Simulation summary

TiS (No. 160)
functional: r²SCAN+rVV10
K_0: 77 GPa

Ti2Nb3S2 (I4/mmm)
functional: r2SCAN meta-GGA
K_0: 73 GPa

Sr6Cr2Ge3MoO18 (No. 164)
functional: r2SCAN meta-GGA
K_0: 181 GPa

Ni6PdSi (No. 123)
functional: r2SCAN meta-GGA
K_0: 215 GPa

MnZrO4 (No. 13)
functional: r2SCAN meta-GGA
K_0: 203 GPa

HgCd2TeSe2 (No. 9)
functional: r²SCAN+rVV10
K_0: 50 GPa

Lu6Y6Ni2CuGa3Ge6 (No. 11)
functional: r2SCAN meta-GGA
K_0: 82 GPa

Ag2Pd2O7 (Fd-3m)
functional: r2SCAN meta-GGA
K_0: 177 GPa

SbTe2 (C2/m)
functional: r²SCAN+D4
K_0: 21 GPa

Mn2Rh3Bi (P-3m1)
functional: r2SCAN meta-GGA
K_0: 163 GPa

CuMg11Ni12O24 (P-1)
functional: r²SCAN+U
K_0: 189 GPa

CaMgAl2Te2S3 (No. 156)
functional: r²SCAN+rVV10
K_0: 35 GPa

Y2Al25N27 (No. 156)
functional: r2SCAN meta-GGA
K_0: 199 GPa

NbGa2Al (No. 139)
functional: r2SCAN meta-GGA
K_0: 136 GPa

LiAgHgSnS4 (No. 82)
functional: r2SCAN meta-GGA
K_0: 46 GPa

ordered Hf0.25Zr0.75N (No. 221)
functional: GGA-PBEsol
K_0: 274 GPa

Cd14TiTe16 (No. 111)
functional: r²SCAN+rVV10
K_0: 37 GPa

VO2(OH)·H2O (No. 7)
functional: r²SCAN+D4
K_0: 42 GPa

CsPaAs2 (No. 164)
functional: r2SCAN meta-GGA
K_0: 40 GPa

LaPtGa6 (P4/mmm)
functional: r2SCAN meta-GGA
K_0: 94 GPa

Ca2SnSe3 (No. 15)
functional: r2SCAN meta-GGA
K_0: 52 GPa

ScMn5Ga7 (No. 44)
functional: r2SCAN meta-GGA
K_0: 78 GPa

ZnGa2GeN4 (No. 111)
functional: r2SCAN meta-GGA
K_0: 194 GPa

Cr2MoO6 (No. 113)
functional: r²SCAN+U
K_0: 237 GPa

AgCuZnSiS4 (No. 82)
functional: r²SCAN+rVV10
K_0: 82 GPa

TiSi3C4 (No. 160)
functional: r2SCAN meta-GGA
K_0: 214 GPa

ordered Hf0.5Zr0.5O2 (No. 19)
functional: r2SCAN meta-GGA
K_0: 216 GPa

MnFe3CoAs4 (No. 8)
functional: r2SCAN meta-GGA
K_0: 71 GPa

W2Re3O2N8H5 (Cm)
functional: r²SCAN+rVV10
K_0: 160 GPa

AlCr2N3 (P-3m1)
functional: r²SCAN+rVV10
K_0: 275 GPa

Pb2HfO4 (No. 166)
functional: r²SCAN+U
K_0: 29 GPa

Tl13Sb5O2 (No. 2)
functional: r2SCAN meta-GGA
K_0: 17 GPa